Relaxed structures from a DFT study of these cases:
- an O vacancy with added F near the interface of monoclinic HfO2(001) on amorphous SiO2
- an O vacancy near the interface of monoclinic HfO2(001) on amorphous SiO2

They can include metastable forms and reference structures, such as a clean host or a free molecule. Learned potentials proposed many of the starting structures, and made any amorphous part.

A periodic cell (FHf50O177Si39, net moment 1 μB), relaxed in r2SCAN:
267
Lattice="11.4649 0 0 0.1224 11.5557 0 0 0 26.6217" pbc="T T T"
O 0.517 4.081 0.037
O 10.473 1.84 0.084
O 2.866 8.643 0.076
O 7.921 8.857 0.101
O 3.428 11.316 0.072
O 1.159 6.727 0.196
O 6.108 4.161 0.275
O 2.75 2.292 0.486
O 9.642 5.288 0.545
O 0.57 9.308 0.496
O 7.434 0.263 0.598
O 5.446 7.012 0.729
Hf 5.659 11.414 0.668
Hf 3.536 6.783 0.934
Hf 9.974 9.026 0.963
Hf 0.756 2.239 1.21
Hf 7.719 4.505 1.209
Hf 9.099 0.803 1.387
Hf 4.693 3.193 1.368
Hf 2.385 10.101 1.537
Hf 0.115 5.585 1.579
O 3.58 4.903 1.731
Hf 6.801 8 1.661
O 1.166 0.318 1.756
O 8.283 2.706 1.783
O 5.822 9.736 1.862
O 10.612 7.362 1.986
O 5.447 1.451 2.342
O 7.725 6.173 2.439
O 10.105 10.701 2.377
O 0.889 3.776 2.532
O 3.266 8.357 2.548
O 10.788 1.756 2.725
O 8.591 8.681 2.697
O 6.267 4.029 2.796
O 1.653 6.278 2.818
O 3.83 10.974 2.764
O 3.518 2.86 3.212
O 10.313 5.129 3.232
O 8.118 0.576 3.264
O 1.225 9.745 3.26
O 5.864 7.593 3.47
Hf 0.191 0.013 3.64
Hf 7.119 2.31 3.671
Hf 2.595 4.625 3.688
Hf 9.469 6.982 3.693
Hf 4.811 9.361 3.732
Hf 3.95 1.063 4.016
Hf 10.831 3.364 4.148
Hf 6.292 5.697 4.148
Hf 1.749 7.941 4.118
Hf 8.642 10.314 4.077
O 1.912 0.804 4.389
O 6.628 10.054 4.429
O 8.827 3.046 4.498
O 4.294 5.399 4.452
O 11.201 7.571 4.545
O 5.844 1.331 5.018
O 10.524 10.563 5.025
O 1.285 3.648 5.091
O 8.194 5.94 5.099
O 3.622 8.263 5.138
O 11.128 1.481 5.325
O 8.915 8.404 5.331
O 4.346 10.738 5.332
O 6.573 3.798 5.369
O 2.041 6.088 5.411
O 3.575 2.055 5.892
O 1.335 8.978 5.914
O 8.257 11.318 5.909
O 10.472 4.392 5.954
O 5.92 6.609 6.003
Hf 1.571 1.752 6.274
Hf 8.447 4.072 6.345
Hf 10.813 8.637 6.314
Hf 6.253 10.982 6.277
Hf 3.905 6.362 6.366
Hf 9.877 0.442 6.695
Hf 5.299 2.765 6.711
Hf 3.079 9.663 6.727
Hf 0.752 5.066 6.778
Hf 7.658 7.361 6.758
O 2.107 11.457 7.017
O 8.963 2.263 7.133
O 4.333 4.538 7.124
O 6.682 9.144 7.064
O 11.289 6.866 7.208
O 6.193 1.06 7.648
O 10.857 10.297 7.618
O 1.631 3.357 7.704
O 3.958 7.969 7.74
O 8.551 5.679 7.759
O 0.074 1.313 7.943
O 4.753 10.533 7.914
O 7.001 3.642 7.986
O 2.419 5.919 8.041
O 9.312 8.225 7.967
O 8.806 0.113 8.509
O 4.25 2.431 8.531
O 1.991 9.317 8.516
O 11.128 4.708 8.615
O 6.539 7.027 8.579
Hf 7.89 1.91 8.905
Hf 5.63 8.811 8.906
Hf 1.071 11.136 8.857
Hf 3.288 4.206 8.97
Hf 10.188 6.525 9.005
Hf 4.696 0.6 9.273
Hf 9.371 9.858 9.303
Hf 0.125 2.901 9.378
Hf 2.454 7.552 9.435
Hf 7.079 5.271 9.459
O 2.695 0.256 9.649
O 7.379 9.514 9.69
O 5.042 4.884 9.843
O 9.612 2.443 9.904
O 0.503 7.107 9.903
O 6.586 0.834 10.243
O 11.248 10.156 10.168
O 1.987 3.182 10.313
O 9.037 5.324 10.436
O 4.396 7.731 10.383
O 0.451 1.003 10.533
O 5.125 10.22 10.503
O 7.317 3.303 10.553
O 9.738 7.997 10.615
O 2.773 5.592 10.657
O 4.31 1.607 11.067
O 2.085 8.779 11.147
O 8.954 10.916 11.127
O 11.22 3.857 11.316
Hf 2.307 1.184 11.516
O 6.64 6.051 11.467
Hf 9.195 3.626 11.645
Hf 4.635 5.883 11.613
Hf 7.049 10.409 11.579
Hf 0.116 8.243 11.704
Hf 6.125 2.179 11.79
Hf 10.739 11.538 11.799
Hf 8.416 7.009 11.884
Hf 3.851 9.424 11.894
Hf 1.503 4.552 12.06
O 7.476 8.663 12.325
O 3.018 11.104 12.325
O 4.99 3.826 12.504
O 1.341 6.768 12.645
O 11.033 9.852 12.681
O 9.632 1.625 12.808
O 2.53 2.843 12.836
O 7.198 0.623 12.872
O 3.927 7.665 13.001
O 0.704 0.642 13.119
O 7.598 3.032 13.08
O 9.175 5.061 13.105
O 10.337 7.192 13.108
O 5.461 10.448 13.08
O 3.235 5.344 13.298
Si 3.978 3.053 13.543
O 4.771 1.548 13.604
Si 8.238 1.65 13.648
Si 2.648 6.83 13.61
F 0.536 4.522 13.745
Si 9.811 6.069 14.196
Si 5.156 11.554 14.227
O 1.58 9.778 14.264
Si 0.838 11.264 14.427
O 8.464 6.849 14.755
O 10.787 11.036 15.024
O 3.846 3.442 15.065
O 2.255 7.364 15.093
O 3.928 10.964 15.059
O 8.201 1.619 15.273
O 6.129 0.195 15.392
Si 1.585 8.769 15.55
O 10.489 5.495 15.57
O 1.534 0.38 15.683
O 8.943 9.235 15.848
O 11.493 8.659 15.988
Si 8.401 7.724 16.109
Si 10.405 9.879 16.092
Si 6.883 1.343 16.226
Si 2.907 11.087 16.287
O 5.99 2.698 16.411
Si 4.592 3.536 16.479
O 6.885 7.73 16.593
O 4.779 5.119 16.737
O 2.434 9.57 16.689
Si 10.451 5.883 17.166
O 9.287 7.01 17.275
O 3.446 0.291 17.538
O 3.544 2.941 17.547
O 10.468 10.542 17.547
O 0.418 6.508 17.563
O 7.215 0.769 17.701
O 4.624 7.672 17.692
O 6.342 9.901 17.847
Si 6.109 8.316 17.874
Si 4.326 6.088 17.954
O 10.187 4.712 18.295
O 2.788 5.896 18.325
Si 3.117 1.636 18.386
O 1.547 1.623 18.747
Si 7.081 11.063 18.709
Si 1.364 6.383 18.864
Si 10.156 10.648 19.119
O 5.231 5.593 19.192
O 6.672 7.79 19.309
O 8.538 10.657 19.317
O 1.482 7.796 19.613
O 10.751 0.429 19.66
O 4.045 1.659 19.69
Si 10.829 4.431 19.797
O 0.73 5.296 19.874
O 10.841 9.396 19.891
O 6.026 11.33 19.903
Si 0.47 1.486 19.956
O 11.181 2.894 20.078
Si 6.242 6.449 20.104
O 7.522 5.54 20.396
Si 0.825 8.965 20.49
O 1.888 10.199 20.48
Si 4.904 0.754 20.706
O 9.88 4.861 21.036
O 1.301 1.054 21.3
O 5.935 1.71 21.489
O 5.459 6.795 21.485
Si 8.407 5.032 21.646
O 3.9 11.542 21.619
Si 2.288 11.264 21.652
O 5.243 4.172 21.955
O 0.619 8.501 22.032
O 7.782 3.614 22.193
Si 6.282 2.999 22.376
Si 5.032 5.664 22.561
O 8.345 6.186 22.803
O 3.535 5.802 23.081
O 1.782 10.602 23.065
Si 0.78 9.336 23.409
O 6.042 2.471 23.896
O 5.998 5.781 23.855
O 10.8 9.825 23.922
Si 7.368 6.581 24.055
O 10.098 0.699 24.307
O 1.664 4.717 24.34
O 7.063 8.142 24.283
O 11.23 2.976 24.395
Si 3.186 5.174 24.544
O 8.282 10.371 24.459
O 3.507 1.416 24.566
O 1.327 8.377 24.586
O 10.647 5.475 24.753
Si 9.803 10.753 24.776
Si 4.779 2.423 24.884
O 4.094 3.876 24.907
Si 0.3 4.356 25.053
Si 11.071 1.602 25.185
Si 7.255 9.416 25.286
O 8.086 6.011 25.402
O 1.101 1.044 25.641
O 3.438 6.224 25.687
O 5.93 10.22 25.689
Si 9.658 6.204 25.798
Si 2.732 1.081 25.956
O 10.11 7.718 25.99
Si 1.367 8.21 26.187
O 5.187 1.827 26.354
O 9.962 10.76 26.393

A periodic cell (FHf50O177Si39, net moment 1 μB), relaxed in r2SCAN:
267
Lattice="11.4649 0 0 0.1224 11.5557 0 0 0 26.6217" pbc="T T T"
O 0.526 4.084 0.04
O 10.472 1.843 0.089
O 2.867 8.647 0.077
O 7.922 8.852 0.11
O 3.43 11.317 0.083
O 1.173 6.725 0.204
O 6.104 4.163 0.279
O 2.752 2.294 0.493
O 9.637 5.286 0.546
O 0.57 9.304 0.503
O 7.436 0.261 0.606
O 5.453 7.016 0.733
Hf 5.662 11.413 0.668
Hf 3.542 6.783 0.916
Hf 9.973 9.025 0.97
Hf 0.756 2.238 1.215
Hf 7.715 4.507 1.215
Hf 9.1 0.804 1.395
Hf 4.688 3.196 1.37
Hf 2.384 10.1 1.544
Hf 0.114 5.586 1.583
O 3.574 4.909 1.731
Hf 6.8 8.004 1.675
O 1.165 0.319 1.765
O 8.276 2.705 1.787
O 5.82 9.74 1.873
O 10.608 7.361 1.99
O 5.443 1.454 2.346
O 7.723 6.175 2.446
O 10.102 10.702 2.386
O 0.886 3.776 2.536
O 3.263 8.355 2.554
O 10.785 1.756 2.732
O 8.59 8.683 2.713
O 6.262 4.036 2.801
O 1.64 6.278 2.832
O 3.822 10.974 2.779
O 3.515 2.865 3.218
O 10.314 5.133 3.241
O 8.115 0.577 3.276
O 1.22 9.747 3.265
O 5.864 7.596 3.485
Hf 0.183 0.012 3.648
Hf 7.11 2.312 3.673
Hf 2.593 4.631 3.693
Hf 9.468 6.983 3.703
Hf 4.806 9.363 3.743
Hf 3.94 1.066 4.023
Hf 1.745 7.944 4.124
Hf 8.635 10.317 4.092
Hf 10.829 3.364 4.151
Hf 6.292 5.699 4.16
O 1.902 0.805 4.399
O 6.62 10.054 4.446
O 8.822 3.055 4.491
O 4.291 5.412 4.458
O 11.196 7.585 4.551
O 5.836 1.332 5.025
O 10.516 10.567 5.037
O 1.282 3.653 5.095
O 8.192 5.945 5.103
O 3.619 8.267 5.151
O 11.116 1.485 5.337
O 4.34 10.742 5.346
O 6.565 3.797 5.366
O 2.036 6.095 5.416
O 8.913 8.407 5.354
O 3.561 2.055 5.896
O 1.333 8.987 5.92
O 8.248 11.306 5.931
O 10.468 4.381 5.967
O 5.925 6.605 6.039
Hf 1.559 1.753 6.283
Hf 8.442 4.059 6.343
Hf 10.813 8.652 6.325
Hf 6.243 10.983 6.297
Hf 3.899 6.371 6.371
Hf 9.858 0.456 6.715
Hf 5.287 2.763 6.709
Hf 3.076 9.672 6.74
Hf 0.745 5.077 6.776
Hf 7.665 7.367 6.774
O 2.094 11.461 7.032
O 8.909 2.246 7.125
O 4.317 4.542 7.117
O 6.682 9.148 7.092
O 11.283 6.873 7.205
O 10.842 10.305 7.64
O 6.17 1.064 7.659
O 1.616 3.367 7.711
O 8.544 5.665 7.753
O 3.968 7.971 7.756
O 4.743 10.533 7.936
O 0.061 1.32 7.954
O 6.962 3.643 7.975
O 2.412 5.933 8.047
O 9.321 8.221 8.002
O 8.803 0.124 8.55
O 4.231 2.449 8.528
O 1.98 9.322 8.52
O 11.142 4.744 8.629
O 6.626 7.063 8.655
Hf 5.628 8.823 8.938
Hf 1.048 11.139 8.872
Hf 7.85 1.897 8.953
Hf 3.278 4.217 8.966
Hf 10.202 6.533 9.021
Hf 4.673 0.621 9.291
Hf 9.355 9.861 9.339
Hf 0.119 2.92 9.38
Hf 7.052 5.222 9.404
Hf 2.462 7.571 9.439
O 2.662 0.275 9.658
O 7.374 9.515 9.739
O 9.591 2.584 9.791
O 5.013 4.96 9.821
O 0.488 7.127 9.907
O 11.24 10.135 10.201
O 6.544 0.796 10.253
O 1.978 3.217 10.327
O 8.903 5.495 10.412
O 4.377 7.74 10.382
O 7.186 3.428 10.522
O 5.115 10.214 10.524
O 0.41 1.016 10.552
O 2.746 5.597 10.676
O 9.649 7.971 10.661
O 4.287 1.636 11.065
O 2.084 8.803 11.139
O 8.954 10.927 11.155
O 11.204 3.859 11.32
Hf 2.297 1.205 11.523
O 6.637 6.154 11.487
Hf 9.097 3.536 11.596
Hf 4.662 5.885 11.634
Hf 7.054 10.407 11.626
Hf 0.11 8.262 11.694
Hf 6.163 2.171 11.803
Hf 10.733 11.535 11.849
Hf 3.845 9.434 11.905
Hf 1.483 4.606 12.013
Hf 8.459 6.994 12.089
O 3.006 11.117 12.316
O 7.532 8.684 12.415
O 4.974 3.867 12.5
O 1.385 6.832 12.626
O 11.019 9.838 12.717
O 9.64 1.639 12.847
O 7.209 0.587 12.927
O 2.476 2.899 12.851
O 9.139 5.005 13.037
O 10.416 7.095 13.036
O 3.968 7.64 12.996
O 0.71 0.654 13.149
O 5.442 10.451 13.094
O 7.55 3.031 13.151
O 3.161 5.328 13.336
Si 3.961 3.076 13.525
O 4.756 1.565 13.575
F 0.131 4.901 13.645
Si 2.667 6.85 13.615
Si 8.232 1.649 13.673
Si 10.065 5.827 14.101
Si 5.03 0.027 14.224
O 1.6 9.806 14.283
Si 0.853 11.286 14.464
O 8.634 6.776 14.596
O 10.804 11.041 15.049
O 3.837 3.408 15.064
O 2.285 7.39 15.097
O 3.913 11.012 15.052
O 8.214 1.607 15.301
O 6.109 0.218 15.401
O 10.446 5.315 15.629
Si 1.616 8.793 15.565
O 1.535 0.401 15.728
O 8.985 9.174 15.715
Si 8.463 7.648 15.95
O 11.532 8.661 16.008
Si 10.404 9.847 16.07
Si 6.887 1.345 16.241
Si 2.925 11.113 16.307
O 6.001 2.705 16.424
O 6.936 7.691 16.444
Si 4.598 3.532 16.469
O 4.771 5.122 16.688
O 2.47 9.589 16.702
Si 10.42 5.816 17.177
O 9.288 6.976 17.188
O 10.375 10.476 17.54
O 3.474 0.312 17.554
O 3.558 2.962 17.56
O 0.396 6.445 17.551
O 4.7 7.651 17.635
O 7.208 0.752 17.71
Si 6.212 8.246 17.778
O 6.446 9.834 17.818
Si 4.342 6.086 17.916
O 2.8 5.94 18.294
Si 3.135 1.658 18.4
O 10.146 4.697 18.351
Si 7.087 11.033 18.705
O 1.564 1.645 18.751
Si 1.357 6.357 18.843
O 5.238 5.549 19.148
Si 10.138 10.632 19.118
O 6.771 7.676 19.203
O 8.531 10.68 19.371
O 10.776 0.411 19.603
O 1.435 7.769 19.602
O 4.056 1.677 19.71
Si 10.838 4.409 19.825
Si 0.478 1.47 19.946
O 0.758 5.249 19.857
O 10.827 9.392 19.905
O 5.985 11.289 19.86
Si 6.281 6.383 20.044
O 11.174 2.867 20.1
O 7.539 5.453 20.378
Si 0.809 8.943 20.491
O 1.89 10.162 20.477
Si 4.909 0.733 20.696
O 9.912 4.849 21.079
O 1.298 1.02 21.289
O 5.495 6.754 21.424
O 5.964 1.665 21.484
Si 2.29 11.236 21.642
O 3.901 11.522 21.607
Si 8.42 4.999 21.651
O 5.263 4.139 21.943
O 0.609 8.484 22.036
O 7.8 3.582 22.212
Si 6.298 2.963 22.369
Si 5.053 5.644 22.521
O 8.341 6.177 22.783
O 3.555 5.785 23.049
O 1.788 10.582 23.06
Si 0.778 9.324 23.409
O 6.001 5.784 23.827
O 6.04 2.442 23.89
O 10.804 9.826 23.927
Si 7.372 6.576 24.039
O 10.101 0.701 24.315
O 1.677 4.726 24.338
O 7.073 8.137 24.282
O 11.245 2.976 24.4
Si 3.205 5.176 24.522
O 8.286 10.368 24.468
O 3.503 1.413 24.572
O 1.323 8.368 24.59
O 10.658 5.476 24.758
Si 9.807 10.753 24.782
Si 4.779 2.416 24.881
O 4.105 3.873 24.895
Si 0.315 4.36 25.054
Si 11.073 1.605 25.192
Si 7.26 9.408 25.29
O 8.092 6.003 25.385
O 1.101 1.042 25.654
O 3.458 6.229 25.666
O 5.934 10.213 25.695
Si 9.659 6.2 25.797
Si 2.732 1.081 25.964
O 10.111 7.713 25.997
Si 1.367 8.209 26.191
O 5.187 1.827 26.355
O 9.966 10.759 26.4

A periodic cell (FHf50O177Si39, charge -1), relaxed in r2SCAN:
267
Lattice="11.4649 0 0 0.1224 11.5557 0 0 0 26.6217" pbc="T T T"
O 10.508 1.821 0.108
O 0.537 4.077 0.057
O 2.88 8.644 0.089
O 7.938 8.823 0.106
O 3.462 11.322 0.087
O 1.171 6.733 0.2
O 6.17 4.169 0.307
O 2.788 2.296 0.509
O 9.645 5.3 0.516
O 0.589 9.31 0.515
O 7.461 0.239 0.628
Hf 5.684 11.399 0.701
O 5.448 7.015 0.762
Hf 3.538 6.78 0.969
Hf 9.995 9.014 0.982
Hf 0.79 2.229 1.233
Hf 7.773 4.486 1.255
Hf 9.129 0.784 1.415
Hf 4.741 3.194 1.397
Hf 0.136 5.582 1.59
Hf 2.411 10.096 1.557
O 3.617 4.893 1.749
Hf 6.821 7.983 1.685
O 1.199 0.311 1.775
O 8.319 2.68 1.809
O 5.858 9.725 1.89
O 10.632 7.351 2
O 5.479 1.439 2.361
O 10.136 10.684 2.398
O 0.916 3.772 2.544
O 7.749 6.164 2.462
O 3.293 8.351 2.567
O 10.822 1.743 2.746
O 8.616 8.669 2.721
O 6.3 4.012 2.827
O 1.686 6.271 2.819
O 3.863 10.964 2.778
O 3.553 2.852 3.233
O 10.327 5.112 3.227
O 8.152 0.558 3.293
O 1.254 9.734 3.277
O 5.893 7.58 3.503
Hf 0.218 0.001 3.669
Hf 7.146 2.291 3.706
Hf 2.62 4.612 3.711
Hf 9.493 6.971 3.719
Hf 4.838 9.35 3.762
Hf 3.975 1.05 4.043
Hf 1.776 7.929 4.146
Hf 8.671 10.298 4.112
Hf 10.861 3.352 4.169
Hf 6.316 5.683 4.186
O 1.939 0.786 4.409
O 8.856 3.039 4.508
O 4.32 5.387 4.476
O 6.657 10.037 4.453
O 11.229 7.547 4.568
O 5.869 1.312 5.036
O 1.31 3.634 5.092
O 8.224 5.928 5.113
O 10.556 10.55 5.051
O 3.648 8.248 5.161
O 11.153 1.468 5.346
O 6.602 3.78 5.391
O 2.065 6.074 5.427
O 8.95 8.387 5.365
O 4.373 10.722 5.352
O 3.596 2.034 5.911
O 1.362 8.961 5.931
O 8.287 11.287 5.941
O 10.498 4.383 5.969
O 5.955 6.573 6.058
Hf 1.591 1.733 6.308
Hf 6.279 10.956 6.311
Hf 8.475 4.056 6.365
Hf 3.926 6.34 6.406
Hf 10.847 8.615 6.356
Hf 9.911 0.417 6.734
Hf 5.314 2.752 6.74
Hf 0.772 5.062 6.808
Hf 7.699 7.343 6.795
Hf 3.106 9.638 6.767
O 2.132 11.431 7.043
O 8.974 2.237 7.132
O 4.351 4.522 7.148
O 6.7 9.111 7.087
O 11.322 6.86 7.252
O 6.219 1.038 7.658
O 1.643 3.359 7.682
O 10.887 10.267 7.654
O 8.573 5.652 7.764
O 4.009 7.94 7.766
O 4.78 10.51 7.931
O 0.113 1.29 7.966
O 7.015 3.62 8.002
O 9.343 8.196 8.013
O 2.435 5.908 8.072
O 8.849 0.093 8.537
O 4.288 2.424 8.545
O 2.014 9.275 8.536
O 11.175 4.712 8.664
O 6.664 7.034 8.681
Hf 7.926 1.88 8.921
Hf 1.095 11.1 8.898
Hf 3.285 4.188 9.034
Hf 5.653 8.798 8.952
Hf 10.222 6.516 9.085
Hf 4.706 0.593 9.291
Hf 0.19 2.894 9.416
Hf 9.382 9.815 9.371
Hf 7.079 5.21 9.464
Hf 2.467 7.51 9.505
O 2.721 0.212 9.668
O 7.382 9.562 9.695
O 9.649 2.453 9.882
O 5.065 4.864 9.866
O 0.5 7.094 9.977
O 2.07 3.022 10.197
O 11.267 10.104 10.225
O 6.607 0.845 10.253
O 8.974 5.371 10.378
O 4.405 7.727 10.394
O 0.453 0.961 10.546
O 7.344 3.295 10.546
O 5.136 10.234 10.508
O 2.774 5.577 10.725
O 9.651 7.958 10.682
O 4.339 1.59 11.079
O 8.973 10.946 11.147
O 2.09 8.78 11.171
O 11.313 3.768 11.407
Hf 2.304 1.258 11.517
O 6.677 6.109 11.457
Hf 9.233 3.625 11.616
Hf 4.641 5.9 11.631
Hf 7.047 10.479 11.591
Hf 11.544 8.28 11.738
Hf 6.136 2.203 11.797
Hf 10.752 11.552 11.844
Hf 3.834 9.51 11.898
Hf 8.346 7.034 12.349
O 7.452 8.768 12.337
O 2.995 11.166 12.356
O 5.005 3.854 12.488
Hf 1.358 4.722 12.547
O 11.025 9.873 12.747
O 9.64 1.658 12.817
O 2.574 2.852 12.829
O 1.426 6.92 12.835
O 7.217 0.665 12.89
O 9.232 5.041 13.019
O 7.616 3.074 13.064
O 10.353 7.212 13.122
O 4.036 7.832 13.055
O 5.452 10.527 13.088
O 0.672 0.697 13.17
O 3.375 5.507 13.354
Si 4.004 3.076 13.537
O 4.82 1.597 13.612
Si 8.248 1.704 13.658
Si 10.629 5.633 13.712
Si 2.807 6.99 13.708
Si 5.048 0.058 14.25
O 7.937 6.938 14.31
O 1.616 9.881 14.324
F 1.372 4.297 14.44
Si 0.834 11.342 14.494
O 3.935 3.503 15.05
O 3.934 11.066 15.097
O 10.803 11.056 15.114
O 2.433 7.512 15.201
O 8.212 1.686 15.284
O 6.145 0.261 15.415
O 10.498 5.379 15.353
O 8.996 9.075 15.454
Si 1.647 8.873 15.606
O 1.537 0.5 15.723
Si 8.223 7.648 15.703
O 0.094 8.672 15.992
Si 10.345 9.762 15.989
Si 6.897 1.414 16.244
Si 2.915 11.214 16.323
O 6.814 7.887 16.442
O 6.027 2.78 16.453
Si 4.638 3.639 16.473
O 4.806 5.227 16.725
O 2.431 9.715 16.766
Si 10.308 5.799 16.902
O 9.064 6.829 16.852
O 3.574 3.081 17.55
O 0.181 6.529 17.457
O 10.103 10.248 17.5
O 3.47 0.433 17.558
O 4.591 7.769 17.641
O 7.218 0.826 17.718
Si 6.107 8.359 17.787
Si 4.212 6.204 17.88
O 6.347 9.945 17.871
O 10.053 4.641 18.076
O 2.636 6.043 18.08
Si 3.109 1.788 18.376
O 1.527 1.779 18.674
Si 1.191 6.37 18.693
Si 7.033 11.131 18.727
Si 10.037 10.595 19.057
O 4.963 5.703 19.223
O 6.652 7.738 19.201
O 10.778 0.374 19.327
O 8.457 10.759 19.427
Si 10.699 4.376 19.572
O 0.649 5.169 19.633
O 1.264 7.721 19.567
O 3.973 1.808 19.727
Si 0.384 1.485 19.786
O 10.985 2.832 19.932
O 10.722 9.418 19.942
O 5.916 11.422 19.857
Si 6.124 6.46 20.039
O 7.348 5.457 20.291
O 1.814 10.116 20.429
Si 0.709 8.917 20.472
Si 4.802 0.822 20.691
O 9.771 4.882 20.81
O 1.153 1 21.154
O 3.652 0.012 21.537
O 5.835 1.711 21.546
Si 8.328 5.023 21.497
O 5.45 6.835 21.476
Si 2.172 11.243 21.553
O 5.224 4.198 21.978
O 0.562 8.465 22.03
O 7.76 3.605 22.113
Si 6.26 3.014 22.375
Si 5.037 5.704 22.559
O 8.309 6.198 22.644
O 1.69 10.617 22.994
O 3.55 5.83 23.116
Si 0.74 9.326 23.391
O 6.024 5.829 23.834
O 6.092 2.507 23.915
O 10.761 9.793 23.927
Si 7.417 6.607 23.959
O 7.127 8.167 24.238
O 10.143 0.685 24.328
O 11.238 2.976 24.422
O 1.726 4.651 24.366
O 8.277 10.412 24.5
O 3.558 1.439 24.59
Si 3.228 5.174 24.573
O 1.338 8.415 24.587
O 10.736 5.502 24.754
Si 9.81 10.751 24.798
Si 4.835 2.44 24.912
O 4.164 3.898 24.945
Si 0.344 4.347 25.07
Si 11.104 1.597 25.209
O 8.172 6.021 25.268
Si 7.273 9.406 25.296
O 1.144 1.055 25.652
O 3.445 6.228 25.716
O 5.942 10.191 25.72
Si 9.702 6.215 25.768
Si 2.775 1.093 25.975
O 10.149 7.727 25.996
Si 1.38 8.219 26.19
O 5.239 1.834 26.378
O 9.982 10.75 26.414
